DFT results

PBEsol gives In₂GaAlAs₄ in Pmm2 (biaxially strained by -0.8% in the (100) plane) (remark: doubtful: the gap is so narrow that the bands may be inverted) a mh* (harmonic average over directions) of 0.058 m_e.
PBE predicts that Al₅GaSb₆ in P31m has a formation energy of -0.16 eV atom⁻¹.
RPBE gives CrInF₅ in Immm a density of states within about 0.2 eV of the Fermi energy of 0.114 states/eV per atom, a spin polarisation near the Fermi level of 100 % and a largest single-site spin moment (m_max) of 3.738 μ_B.
PBE gives HfNi₂Si₂ in I4/mmm (biaxially strained by +2.4% in the (001) plane) an out-of-plane strain ε⊥ for the (001) orientation of -2.491 %.